Calculated properties

When HfO7PbSi2 [C2, monoclinic] is calculated with DFT (r2SCAN), the avg. Bader charge (Pb) is 1.49 e, the avg. Bader charge (Hf) is 2.79 e, the avg. Bader charge (Si) is 3.32 e and the avg. Bader charge (O) is -1.56 e.
When Mg5Ni3 [C2/c] is calculated with DFT (r2SCAN), the atomic volume is 16 Å³/atom.
When LaRhIrP2 [P4/nmm] is calculated with DFT (r2SCAN), the ε″ (interband, 3 eV) is 12 and the ε″ (interband, 5 eV) is 9.8.
When Ta4Nb2Mo [P-1] is calculated with DFT (r2SCAN), the electric field gradient Vzz at Nb is -2.32 ×10²¹ V/m², the quadrupole asymmetry parameter for niobium is 0.84, the Nb quadrupolar coupling magnitude is 18.0 MHz, the max. NQR freq. (Nb) is 2.82 MHz, the electric field gradient Vzz at Mo is 1.46 ×10²¹ V/m² and the quadrupole asymmetry parameter for molybdenum is 0.41.